Computed values

We ran BEEF-vdW on U2N2Te in I4/mmm and found that its DOS near E$_{F}$ (about ±0.4 eV) is 1.342 states/eV per atom, its spin polarization near the Fermi level is 97.10 % and its largest single-site spin moment (m$_{max}$) is 1.953 μB.
When the point defect Cr$_{\mathrm{Mn}}$ in MnCo$_{2}$ in #227 (1/8 substitution) is calculated with PBEsol, the DOS near E$_{F}$ (about ±0.4 eV) is 1.254 states/eV per atom, the spin polarization near the Fermi level is -21.34 %, the net magnetic moment of the simulation cell (spin only) is 51.95 μB and the largest single-site spin moment (m$_{max}$) is 3.440 μB.